Computed values

compound & symmetry & functional & result & expt. \\
\hline
B20 manganese monosilicide & P2$_{1}$3, #198 & DFT-PBE & a 4.517 angstrom; crystallographic density D$_{x}$ 5.982 g/cc; average nearest-neighbour interatomic distance 2.279 angstrom; shortest interatomic distance 2.279 angstrom & a = 4.548 Å (B20 (FeSi type)), density = 5.85 g/cm³ (X-ray) \\
LaMnSi$_{2}$ & Cmcm, #63 & PET-OMat-S (machine-learned potential) & E$_{f}$ -0.6 eV per atom & - \\